Computed values

1. Ba4Se3S5 (space group P1): WC (remark: doubtful) electron effective mass m* 0.23 m₀